First-principles data

## strontium titanium oxide Sr6TiO8 (Fm-3m), K_Sr, substituted fraction x = 1/12
GGA-PBEsol results
largest spin moment on one atom: 0.154 μB

## calcium magnesium mercury arsenide Ca3MgHg4As4 (P1)
MACE-MPA-0 (machine-learned potential) results
elastic Debye temperature: 150.3 K

## InAl4N5 (I-4)
PET-OMat-S (machine-learned potential) results
lowest optical phonon at the zone centre (negative if imaginary): 196.8 cm⁻¹

## Sr4CaB3PN5 (Pm), widely separated impurity pair
BEEF-vdW results
remark: doubtful: it includes the strain energy of another functional's geometry
interaction energy of the pair (negative for attraction): -1.249 eV